According to r2SCAN+U, K3Ni2O4 (space group P21/m) has a distance to the convex hull of 0.0 meV atom⁻¹ and a density ρ of 3.45 g cm⁻³.